Task: estimate the rev-vdW-DF2 result for Nb(CH3O)2(a) → Nb(CH3O)(a) + CH3O(a) at the Si-terminated NbSi2(10-12) surface (remark: this method puts whole depositions too far uphill).
Answer: reaction energy E_rxn, non-interacting separate adsorbates -0.32 eV

Q: What does r2SCAN+rVV10 give for an anatase TiO2 supercell of 8 formula units with 1 Be and 2 Ta substituting for Ti (lowest-energy config. found, stress σ = 0, s.g. P1, ideal anatase axes a ≤ b) (remark: not checked against measurements; the cell is polar, so this may be a frozen ferroelectric's response; includes local shifts around the defects)?
A: The ionic polarisation (point-charge model, formal valences) is 10.2 μC/cm².

Task: estimate the r2SCAN+rVV10 result for a free-standing (110) film of 7 cation layers cut from zinc blende (F-43m) AlN (indexed with a = 4.4 Å, b = 4.4 Å, c = 4.4 Å, no adsorbates) (remark: not checked against measurements).
Answer: surface energy σ (mean of both faces) 2.75 J m-2, total energy with respect to the bulk wurtzite structure (space group P63mc) 707.0 meV per cation, energy of the crystal that it was cut from relative to the bulk wurtzite (P63mc) phase 47.6 meV per cation and magnitude of the vacuum-level step across the film 0.00 eV

Q: What does transition-state theory on ωB97M-V//r2SCAN+rVV10 give for the reaction O-H* + MoO2Br2 → O-MoO2Br* + HBr on a-Al2O3 (7.2 OH/nm²) (1.11 nm² periodic slab, gas held at 10 Pa) (remark: not checked against measurements; one patch of a glass that a learned potential made; other bonds change too; the slab has a lower form)?
A: The Arrhenius activation energy for desorption of the gaseous product at 250 °C is 0.40 eV and the common logarithm of k_des in s⁻¹ for the volatile product at 250 °C is 11.1.

Q: What does r2SCAN+rVV10//rev-vdW-DF2 give for SiH3N(C(CH3)(NCH3))(CH3) adsorbed on Co/Si-terminated CoSi(100) (remark: the same calculation in rev-vdW-DF2 missed its lab check; some starts fell apart, so it may be short-lived; the slab's lower magnetic state isn't used)?
A: The binding energy to the surface (negative if bound) is -3.07 eV and the energy of formation from CH4(g), NH3(g), SiH4(g) and H2(g) is 1.80 eV.

Task: estimate the PBEsol result for Ba2MgIr4Ge4 [Cmcm] (structure optimized with r2SCAN, axes chosen so that c > a > b).
Answer: areal ballistic conductance for transport normal to the (001) plane 0.277 ×10¹⁵ S/m², areal ballistic conductance for transport normal to the (100) plane 0.263 ×10¹⁵ S/m², areal ballistic conductance for transport normal to the (010) plane 0.0882 ×10¹⁵ S/m², areal ballistic conductance for transport normal to the (110) plane 0.161 ×10¹⁵ S/m², areal ballistic conductance for transport normal to the (101) plane 0.272 ×10¹⁵ S/m² and areal ballistic conductance for transport normal to the (011) plane 0.165 ×10¹⁵ S/m²

Task: estimate the RPBE//rev-vdW-DF2 result for CH3CH2CH(a) → CH3CH2C(a) + H(a) on the Co(0001) facet (remark: not checked against measurements).
Answer: reaction energy E_rxn, non-interacting separate adsorbates -0.51 eV

Q: What does r2SCAN give for the asymmetric 48.6° grain boundary (2 -5 0)/(-14 -1 8) (Σ87) in bcc Mo?
A: The area-normalized excess volume is 0.27 Å and the shortest Mo-Mo contact is 2.39 Å.

Task: estimate the transition-state theory on rev-vdW-DF2//r2SCAN+rVV10 result for the reaction [C6H5N]H* + Hf(NMe2)4 → [C6H5N]Hf(NMe2)3* + HNMe2 (Hf(NMe2)4 = tetrakis(dimethylamido)hafnium) at a full inhibitor layer of aniline (bound by aniline + OH* → C6H6N* + H2O; 3.9 per nm²), less one molecule per cell, on a-Ta2O5 (4.7 OH/nm²) (1.27 nm² periodic slab, gas held at 10 Pa) (remark: not checked against measurements; from a constrained structure, not a true saddle; one patch of a glass that a learned potential made; the slab has a lower form; the true top may be higher; with estimated vibrations).
Answer: log k (base 10, k in s⁻¹) for the surface reaction from the adsorbed state at 250 °C 0.1

Task: estimate the LC-ωPBE-D3(BJ)/SMD//B3LYP-D4 result for the aqueous-phase oxidation of SiH3-GeH3 (a model cluster for SiGe) with H2O2 at the Si-Ge bond (1 M etchant, +3 explicit H2O, multi-step oxidation) (remark: this method missed its lab check).
Answer: relative Gibbs energy of the pre-reactive complex (25 °C, separated reactants as zero) 30.1 kJ/mol, G(adduct intermediate) − G(separated reactants) at 25 °C 104.6 kJ/mol, TS2 free energy at 25 °C referenced to infinitely separated reactants (Ge-O bond making, Si-Ge and O-O bond breaking, H transfer) 156.3 kJ/mol and G(product complex) − G(separated reactants) at 25 °C -398.9 kJ/mol

Task: estimate the PBEsol on r2SCAN geometries result for magnesium diffusing interstitially in tungsten disilicide [I4/mmm] (remark: not checked against measurements).
Answer: in-plane migration barrier, (001) plane 2.56 eV and upper bound on the 3D migration barrier 3.88 eV

Q: What does r2SCAN-D4//ωB97X-D3(BJ) give for the gas-phase dissociative ionization e⁻ + GeMe2(SiH3) → GeMe(SiH3)⁺ + CH3 + 2 e⁻ (remark: not checked against measurements)?
A: The thermodynamic threshold (T = 0 K) is 9.86 eV.

Q: What does PBEsol give for perovskite SrTiO3:Zr (1 Zr_Ti per 4 f.u.) (P1 film in (111) orientation, strained -2% along both in-plane directions) (remark: not checked against measurements; for one orientation of the dopants)?
A: The calculated band gap is 2.15 eV.

Task: estimate the r2SCAN+rVV10 result for the band of the antisymmetric C-H stretch of CH3 bonded to Si (2 modes per cell) at the reacting site after the step SiH3CH3(g) → SiH2CH3* + H* (at two bonded surface atoms (bare Ge and bare Ge)) on otherwise H-covered Ge(110) (1.4 nm² cell) (remark: not checked against measurements; this method's intensities are noisy on Si and Ge, and weak ones by twofold or more; the product may have lower forms).
Answer: integrated IR absorption intensity per cell, polarised along the surface normal 3.5 km/mol

Q: What does RPBE on rescaled r2SCAN geometries give for an unsupported nanowire of diameter 1.66 nm with its axis along [100], made of nickel disilicide [Fm-3m] (90 atoms/cell, cell formula Ni30Si60, 300 K, I ∥ wire axis) (remark: not checked against measurements; the k-mesh may miscount a channel)?
A: The ballistic conductance for a Fermi level shift of -0.2 eV is 11.3 G₀, the ballistic conductance for a Fermi level shift of -0.1 eV is 9.83 G₀, the ballistic conductance for a Fermi level shift of +0.1 eV is 9.82 G₀ and the ballistic conductance for a Fermi level shift of +0.2 eV is 9.98 G₀.

Task: estimate the r2SCAN+rVV10 result for a free-standing (101) film of 5 cation layers cut from tetragonal (P42/nmc) ZrO2 (indexed on a 3.6 × 3.6 × 5.2 Å cell, with 4 × (O added as a peroxide) on each face per 45 Å² cell) (remark: not checked against measurements).
Answer: mean cation q_Bader (cation layer 1 from the higher-E_vac face) 2.64 e, mean cation q_Bader (cation layer 2 from the higher-E_vac face) 2.68 e, mean cation q_Bader (cation layer 3 from the higher-E_vac face) 2.69 e, mean cation q_Bader (cation layer 4 from the higher-E_vac face) 2.68 e and mean cation q_Bader (cation layer 5 from the higher-E_vac face) 2.64 e